a-Ta2O5 (4.7 OH/nm²), Zr atom (in C6H18N3Zr; bonded to 3 N, and to 2 O of the surface) of the adsorbed product of the step O-H* + Zr(NMe2)4 → O-Zr(NMe2)3* + HNMe2, surface coverage 0.79 nm⁻²
functional: r2SCAN+rVV10
remark: one small patch, and a learned potential made the glass; the surface is metastable, as it has a lower form; the product may have lower forms
minimum Zr–N bond length: 2.04 Å
length of the longest zirconium–nitrogen bond: 2.10 Å
length of the shortest bond from zirconium to surface oxygen: 1.99 Å
d_max(Zr–O) to the surface: 2.71 Å
z − z(top heavy atom of the adsorbate-free surface): 0.5 Å